First-principles data

gas-phase reaction SiF3CH3 → CH3F + SiF2
functional: ωB97M(2)//PBE0-D3(BJ)
remark: the same calculation in ωB97M-V missed its lab check on main-group barriers
activation enthalpy at 298 K (one step): 510.3 kJ/mol

MoCl4 + (CH3)3CNH2 → Mo((CH3)3CNH)Cl3 + HCl (protonolysis, gas phase)
functional: PBE0-D3(BJ)//ωB97X-D3(BJ)
remark: the same calculation in ωB97M-V missed its lab check on activation energies
H(TS) − H(separated reactants) at 298 K on the triplet (S = 1) surface: 23.7 kJ/mol

gas-phase reaction HF + SiH(OSiH3)3 → H2 + SiF(OSiH3)3, second reactant: a molecular model of a hydride; surface modeled: silica
functional: PW6B95-D3(BJ)//ωB97X-D3(BJ)
remark: not checked against measurements
enthalpy barrier at 298 K with respect to the free reactants on the singlet potential energy surface: 109.6 kJ/mol

gas-phase reaction SiH2Br2 → SiHBr + HBr
functional: r2SCAN+rVV10//ωB97M-V
remark: the same calculation in ωB97M-V missed its lab check on main-group barriers; the saddle lies below the separated products
activation enthalpy at 298 K (one step): 250.4 kJ/mol

gas-phase reaction Ti(N(CH3)2)4 + Si(OH)(NH2)3 → Ti(OSi(NH2)3)(N(CH3)2)3 + HN(CH3)2, second reactant: a molecular model of a silanol on nitride; surface modeled: silicon nitride
functional: r2SCAN-D4//ωB97X-D3(BJ)
remark: not checked against measurements
enthalpy barrier at 298 K with respect to the free reactants on the singlet potential energy surface: -27.5 kJ/mol

gas-phase reaction Hf(OMe)4 + H2O → Hf(OH)(OMe)3 + MeOH
functional: PBE0-D3(BJ)
remark: not checked against measurements; the saddle lies below the separated products; the reactants first form a complex; the barrier from the reactants' complex may be much higher
one-step activation enthalpy at 298 K relative to the separated reactants: -11.1 kJ/mol
ΔS‡ (298 K, 1 bar), one step, relative to separated reactants: -140 J/(mol K)

the gas-phase reaction Si(nPr)Cl3 + HF → Si(nPr)FCl2 + HCl
functional: ωB97M(2)//PBE0-D3(BJ)
remark: not checked against measurements; the barrier from the reactants' complex may be much higher
one-step activation enthalpy at 298 K relative to the separated reactants: 120.8 kJ/mol

gas-phase reaction Ge(OiPr)2 → Ge(OH)(OiPr) + propene
functional: ωB97M-V//PBE0-D3(BJ)
remark: not checked against measurements
enthalpy of activation at 298 K (one step): 253.9 kJ/mol
one-step activation free energy at 298 K and 1 bar: 252 kJ/mol
one-step activation free energy at 500 K and 1 bar: 251 kJ/mol
one-step activation free energy at 700 K and 1 bar: 250 kJ/mol

gas-phase reaction Ru(EtCp)2 + NH3 → Ru(EtCp)(NH2) + EtCpH
functional: ωB97M-V//PBE0-D3(BJ)
remark: not checked against measurements; the saddle lies below the separated products; the barrier from the reactants' complex may be much higher
one-step activation enthalpy at 298 K relative to the separated reactants: 239.1 kJ/mol
one-step Gibbs free energy barrier at 298 K and 1 bar relative to the separated reactants: 282 kJ/mol
one-step Gibbs free energy barrier at 500 K and 1 bar relative to the separated reactants: 313 kJ/mol
one-step Gibbs free energy barrier at 700 K and 1 bar relative to the separated reactants: 343 kJ/mol

gas-phase reaction Al(iBu)3 + NH3 → Al(iBu)2(NH2) + isobutane
functional: ωB97M(2)//PBE0-D3(BJ)
remark: not checked against measurements; the barrier from the reactants' complex may be much higher
one-step activation enthalpy at 298 K relative to the separated reactants: 23.2 kJ/mol

reaction of SiBr4 with Si2H6 to form SiH3SiBr3 and SiH3Br in the gas phase
functional: PBE0-D3(BJ)//ωB97X-D3(BJ)
remark: not checked against measurements
enthalpy barrier at 298 K with respect to the free reactants on the singlet potential energy surface: 229.0 kJ/mol

protolytic elimination of HCl from SiCl4 + CH3CH(CH3)OH to form SiCl3OCH(CH3)2 in the gas phase
functional: CCSD(T)//ωB97X-D3(BJ)
remark: the same calculation in ωB97M-V missed its lab check on activation energies; part of the path wasn't followed, so the barrier may be higher
enthalpy barrier at 298 K with respect to the free reactants on the singlet potential energy surface: 60.3 kJ/mol

gas-phase reaction SiH3(NsBu2) + HF → SiH2F(NsBu2) + H2
functional: r2SCAN-D4//PBE0-D3(BJ)
remark: not checked against measurements; the barrier from the reactants' complex may be much higher
one-step activation enthalpy at 298 K relative to the separated reactants: 90.0 kJ/mol

gas-phase reaction Mo(NEtMe)6 → Mo(NHMe)(NEtMe)5 + C2H4
functional: ωB97M(2)//PBE0-D3(BJ)
remark: not checked against measurements; far from the other functionals
enthalpy of activation at 298 K (one step): 302.5 kJ/mol

the gas-phase reaction Hf(N(CH3)2)3Cp + C6H5OH → Hf(OC6H5)(N(CH3)2)3 + CpH, second reactant: a molecular model of a phenolic hydroxyl; surface modeled: an oxidised carbon mask, or a resist
functional: r2SCAN-D4//ωB97X-D3(BJ)
remark: not checked against measurements
enthalpy barrier at 298 K with respect to the free reactants on the singlet potential energy surface: 27.7 kJ/mol

gas-phase reaction TiCpH(OMe)2 → TiCp(OMe) + MeOH
functional: ωB97M-V//PBE0-D3(BJ)
remark: not checked against measurements; spin-contaminated; the products need a change of spin
enthalpy of activation at 298 K (one step): 215.3 kJ/mol
one-step activation free energy at 298 K and 1 bar: 210 kJ/mol
one-step activation free energy at 500 K and 1 bar: 208 kJ/mol
one-step activation free energy at 700 K and 1 bar: 205 kJ/mol

protolytic elimination of CH3CHCH2 from Co(CH2CHCH2)(CO)3 + N2H4 to form Co(NH2NH)(CO)3 in the gas phase
functional: PBE0-D3(BJ)//ωB97X-D3(BJ)
remark: the same calculation in ωB97M-V missed its lab check on activation energies
enthalpy barrier at 298 K with respect to the free reactants on the singlet potential energy surface: 81.7 kJ/mol

the gas-phase ligand exchange Rh(acac)(cod) + Si2H6 → RhH(cod) + CH3C(O)CHC(CH3)OSiH2SiH3, acac: acetylacetonate, cod: 1,5-cyclooctadiene
functional: ωB97M-V//ωB97X-D3(BJ)
remark: not checked against measurements; the saddle lies below the separated products
enthalpy barrier at 298 K with respect to the free reactants on the singlet potential energy surface: 77.3 kJ/mol

gas-phase reaction HCOOH → CO2 + H2
functional: CCSD(T)//PBE0-D3(BJ)
remark: the same calculation in ωB97M-V missed its lab check on main-group barriers
activation enthalpy at 298 K (one step): 290.8 kJ/mol

gas-phase reaction ZnCl(O2CH) → ZnHCl + CO2
functional: ωB97M-V//PBE0-D3(BJ) in PySCF
remark: not checked against measurements
enthalpy of activation at 298 K (one step): 150.9 kJ/mol

gas-phase reaction AlH(CH3)Cl → Al(CH3) + HCl
functional: PBE0-D3(BJ)
remark: the same calculation in ωB97M-V missed its lab check on main-group barriers
activation enthalpy at 298 K (one step): 278.3 kJ/mol
ΔS‡(298 K, 1 bar), single step: 0 J/(mol K)

gas-phase reaction AlMe3 + HF → AlMe2F + CH4
functional: CCSD(T)//PBE0-D3(BJ)
remark: not checked against measurements; the reactants first form a complex; the barrier from the reactants' complex may be much higher
one-step activation enthalpy at 298 K relative to the separated reactants: -22.0 kJ/mol

gas-phase reaction SiH3(NMe2) → SiH2 + HNMe2
functional: r2SCAN-D4//PBE0-D3(BJ)
remark: not checked against measurements; the saddle lies below the separated products
enthalpy of activation at 298 K (one step): 255.6 kJ/mol

gas-phase reaction SiCl3(CH2CH2CH3) + cyclo[OSiH2OSiH2] → SiCl2(CH2CH2CH3)(OSiH2OSiH2Cl), second reactant: a molecular model of a siloxane ring of two Si; surface modeled: silica
functional: ωB97M-V//ωB97X-D3(BJ)
remark: not checked against measurements
enthalpy barrier at 298 K with respect to the free reactants on the singlet potential energy surface: 27.0 kJ/mol